{"formula": "In2Ga3Sb5", "sg": "R3m", "xc": "r²SCAN", "V/N [Å3/atom]": 31.4}